Simulation summary

When the reaction [CH3O3S]* + MoCl5 → Cl* + [CH3O3S]MoCl4 at a full inhibitor layer of methanesulfonic acid (bound by MeSO3H + NH2* → CH3SO3* + NH3; 3.4 per nm²) on a-Si3N4 with 4.3 NH2/nm² and 4.3 NH/nm² (surface cell area 1.16 nm²) is calculated with HSE06-D3(BJ)//r2SCAN+rVV10 (remark: not checked against measurements; its edge-sharing tetrahedra may be unusually reactive; one patch of a glass that a learned potential made; the slab has a lower form), the transition-state energy (relative to the separated reactants) is 1.43 eV, the activation barrier (from the adsorbed state) is 2.32 eV, the reaction energy (from the separated reactants to the adsorbed products) is -0.34 eV and the reaction energy (from the separated reactants to the separated products) is 0.69 eV.
We ran HSE06 on substrate-free 1L 2H-WSe2 containing an intralayer Pt interstitial (remark: the same atoms are lower as another defect; such values missed their lab check) and found that its transition level above valence band (+1/0) is 0.20 eV, its transition level below conduction band (+1/0) is 1.88 eV, its transition level relative to the vacuum level (+1/0) is -5.27 eV, its transition level above valence band (0/-1) is 1.71 eV, its transition level below conduction band (0/-1) is 0.36 eV and its transition level relative to the vacuum level (0/-1) is -3.76 eV.
When an NbOI2-type monolayer of NbOI2 (in a form with the cell's two metals shifted opposite ways, on its own relaxed lattice) is calculated with r2SCAN (remark: not checked against measurements), the energy relative to the polar form is 2.89 meV per 8-atom cell.
When an ordered monolayer of the amine C4H11N (R-NH2 → RNH2*, R = butyl) on clean molybdenum (110) surface is calculated with BEEF-vdW on rev-vdW-DF2 geometries (remark: not checked against measurements; a small difference, which magnifies errors), the reaction energy per added molecule (on going from 3.58 to 4.09 per nm², negative if favourable) is -0.3 eV and the reaction energy per added molecule (on going from 4.09 to 4.77 per nm², negative if favourable) is -1.0 eV.